Computed values

Within HSE06 + one-dimensional multiphonon theory, the complex formed by scandium at the silicon position and a missing silicon atom (Sc_Si–V_Si) in 4H-SiC (on two quasi-cubic Si lattice sites, total spin moment 1 μB in the 0 charge state and 2 μB in the -1 charge state) (remark: the same atoms are lower as another defect; the spin is unsure; may be a broken-symmetry spin state; from an extrapolated curve; other routes probably dominate; such values missed their lab check badly, and real capture can be far faster) is found to have a hole capture cross section by direct multiphonon emission at 300 K for the defect in charge state -1 of 9.4e-16 cm², a hole capture cross section by direct multiphonon emission at 150 K for the defect in charge state -1 of 1.2e-15 cm², a hole capture cross section by direct multiphonon emission at 450 K for the defect in charge state -1 of 1.1e-15 cm², a direct multiphonon hole capture coefficient at 300 K for the defect in charge state -1 of 8.6e-09 cm³/s and an Ea(σp) near 300 K, q = -1 before capture of 0.00 eV.